Formula	Space group	System	Theory	Remark	Result
beta-Ga2O3	C2/m	vacancy of Ga, charge +2, spin 3/2, on the Ga site with 4 O at a mean 1.84 Å, about C1 symmetry, nucleus: O with 1 O at 1.31 Å, 6.47 Å from the atom with the most spin	HSE06 hybrid DFT	a lower, rearranged state exists; the state is in doubt; the ground state is unsure	site-projected net spin of p character (PAW sphere) 0.522 electrons
gas-phase reaction CH3NH2 → CH2NH + H2	-	-	optB88-vdW//PBE0-D3(BJ)	the same calculation in ωB97M-V missed its lab check on main-group barriers	transition-state enthalpy relative to reactants at 298 K, one step 396.7 kJ mol⁻¹
cluster of 6 W atoms on a WSe2 monolayer	-	putative global minimum, unreacted with the surface	rev-vdW-DF2	the same calculation in r2SCAN+rVV10 missed its lab check	formation energy per metal atom (reference: bulk metal) 3.27 eV; binding energy per atom relative to free atoms (positive = bound) 5.46 eV; splitting energy into 3-atom + 3-atom adsorbed clusters 7.04 eV
polar orthorhombic (Pca21) ZrO2 with Ba on 3.12% of the cation sites and Nb on 6.25% of the cation sites	-	stress-free, one quasi-random Zr29Nb2BaO64 cell	r2SCAN meta-GGA	-	⟨ε^S⟩, static relative permittivity 28.6; static relative permittivity ε_r along the long axis a at constant strain 23.8; low-frequency dielectric constant along [010], clamped cell 31.8; ε_cc(0) at fixed strain, c being the polar axis 30.2